{"formula": "freestanding Hf0.5Zr0.5O2 membrane with (111) faces and 5 cation layers, derived from the polar oIII polymorph (Pca2_1)", "case": "P ∥ c, alternating Hf/Zr planes, 1×2 cell, 1 OH⁻ (+ face) and 1 H⁺ (− face) adsorbed per 91 Å²", "xc": "PBEsol on r²SCAN+rVV10 geometries", "remark": "not checked against measurements; sensitive to the arrangement of H", "E_vac at the face with positive polarisation charge referenced to E_vac at the face with negative polarisation charge [eV]": -0.64}
{"formula": "freestanding HfO2 membrane with (001) faces and 6 cation layers, derived from the polar oIII polymorph (Pca2_1)", "case": "biaxially strained by +3%, positive and negative faces capped with OH⁻ and H⁺ respectively, 1 of each per 28 Å² cell, polar axis [001]", "xc": "r²SCAN on r²SCAN+rVV10 geometries", "remark": "not checked against measurements; sensitive to the arrangement of H", "E_vac at the face with positive polarisation charge referenced to E_vac at the face with negative polarisation charge [eV]": 0.53}
{"formula": "a free-standing (011) film of 4 cation layers cut from polar orthorhombic (Pca21) ZrO2", "case": "polar axis c, with 3 H2O taken up on each face and 1 × (H⁺ taken off on the positive face and H⁺ added on the negative face) per 38 Å² cell", "xc": "r²SCAN+rVV10", "remark": "not checked against measurements; some molecules are loosely bound and turn easily; sensitive to the arrangement of H", "E_vac at the face with positive polarisation charge referenced to E_vac at the face with negative polarisation charge [eV]": 0.03}